Simulation summary

Task: estimate the harmonic transition-state theory on r2SCAN+rVV10//rev-vdW-DF2 result for O–P bond cleavage in adsorbed PO on Rh(211), leaving O* and P* (remark: the same calculation in rev-vdW-DF2 missed its lab check on barriers; the slab's lower magnetic state isn't used).
Answer: log10 of the forward rate constant in s⁻¹ at 200 °C 1.1, log10 of the forward rate constant in s⁻¹ at 300 °C 3.1, log10 of the forward rate constant in s⁻¹ at 400 °C 4.5 and log10 of the reverse rate coefficient in s⁻¹ per surface site at 300 °C, for unit coverages of the reacting species 2.8

Q: What does RPBE on rescaled r2SCAN geometries give for an unsupported (010) film with a thickness of 1.17 nm, made of NiSi (#62) (slab of 7 atomic layers, ordered F adlayer (3.5 atoms/nm²) on the top surface, 300 K, transport along [001]) (remark: not checked against measurements)?
A: The Sharvin conductance per unit width is 6.14 G₀/nm, the ballistic conductance normalised to cross-sectional area is 0.401 ×10¹⁵ S/m², the ballistic G/A as a fraction of the bulk value is 0.819, the σ/σ$_{bulk}$ in the constant relaxation time approximation with τ = τ$_{bulk}$ is 0.509 and the ballistic conductance relative to the clean film along the same crystal direction is 0.903.

Q: What does ωB97M-V/SMD//B3LYP-D4 give for the aqueous cleavage of the Si-Si bond of SiH-Si at a corner of a ten-atom cage cut from silicon and capped with H, as on a (111) face (a cluster model of silicon) by HF (3 additional explicit water molecules, 1 M etchant, associative mechanism) (remark: this method missed its lab check; the change with temperature is unreliable)?
A: The activation free energy at 80 °C (largest rise from the reactants or any earlier minimum) is 133.5 kJ/mol and the decadic logarithm of the Eyring–Polanyi rate per bond in s⁻¹ at 80 °C with etchant at 1 mol dm⁻³ is -6.9.

Task: estimate the PBEsol on HSE06 geometries result for a divacancy (V2) (V$_\text{Ge}$–V$_\text{Ge}$) in diamond-cubic Ge (at the measured lattice, charge -1, spin 1/2, about Cs symmetry, nucleus: Ge with 4 Ge at 2.45 to 2.50 Å, 2.5 Å from the atom with the most spin, mean of 2 alike, the lower in isotropic coupling's size of 2 such) (remark: this charge is never the stable one; another electronic state than HSE06's; may be spin-contaminated; the isotropic part lacks core polarization).
Answer: ⁷³Ge isotropic HF parameter a -1.46 MHz and ⁷³Ge axial hyperfine parameter b (defined by A∥ = a + 2b) -0.51 MHz

Q: What does r2SCAN+rVV10 give for a cubic MgO (100) slab model (rock salt, Fm-3m, 8 cation layers, no substrate) (2×2 supercell, 2 H$_2$O adsorbed on each surface per 35 Å² cell) (remark: not checked against measurements)?
A: The average bond length in cation layer 1 from the surface (averaged over both surfaces) is 2.101 Å, the average bond length in cation layer 2 from the surface (averaged over both surfaces) is 2.096 Å, the average bond length in cation layer 3 from the surface (averaged over both surfaces) is 2.093 Å and the average bond length in cation layer 4 from the surface (averaged over both surfaces) is 2.093 Å.

Q: What does rev-vdW-DF2 with HSE06 band edges give for a fluorine interstitial defect (F$_\text{i}$) in paratellurite (TeO$_2$) (chemical potentials referenced to the elemental phases) (remark: a lower state may be missing; not checked against measurements)?
A: The formation energy ΔE$_f$ with the Fermi level at the center of the bandgap is -1.34 eV and the favored charge state for the Fermi level at the gap center is -1 e.

Q: What does RPBE on r2SCAN+rVV10 geometries give for a short-circuited Mo(110)/HfO$_2$(001)/Mo(110) capacitor with a polar Pca2_1 film (8 cation monolayers, bcc molybdenum epitaxially strained to the film, atomically sharp interfaces, single domain, P measured from cubic fluorite) (remark: the same calculation in r2SCAN+rVV10 missed its lab check; includes any change in the interface's bonding)?
A: The n-type SBH difference between polarization states (away from minus toward the electrode) is -0.22 eV.

Q: What does transition-state theory on optB88-vdW//r2SCAN+rVV10 give for the reaction O-H* + MoO2Br2 → O-MoOBr2(OH)* on amorphous HfO2 with 6.7 OH per nm² (1.19 nm² cell, gas at 10 Pa) (remark: r2SCAN+rVV10 missed its lab check on sticking probabilities; one patch of a glass that a learned potential made; the product can fall back, so it assumes a further step that takes 1 s)?
A: The log10 of the site-normalised net rate (s⁻¹) at 150 °C, parallel reactions not considered is -3.3, the log10 of the site-normalised net rate (s⁻¹) at 250 °C, parallel reactions not considered is -2.6, the log10 of the site-normalised net rate (s⁻¹) at 350 °C, parallel reactions not considered is -3.0 and the log10 of the site-normalised net rate (s⁻¹) at 450 °C, parallel reactions not considered is -4.4.